First-principles data

With PBEsol+DMFT, we obtain for Ni5Mn(010) surface (Cmmm) (10.5 Å film) a largest lasting moment of a d shell in the paramagnet of 3.294 μB and a largest instantaneous moment of a d shell of 3.507 μB.